Computed values

r2SCAN gives a Zn atom (bonded to 4 O; 3.33 Å from the defect) at an O vacancy (charge 0; the missing O was bonded to 3 Ga; nearest metals Ga at 1.7 Å, Ga at 1.9 Å, Ga at 2.4 Å, Ga at 2.8 Å and Zn at 3.3 Å) in a-InGaZnO₄ obtained at a quenching rate of 3 K ps⁻¹ (remark: such values missed their lab check; a learned potential made the glass) a QCC C_Q for Zn-67 of 17.0 MHz and an electric field gradient asymmetry parameter of 0.59.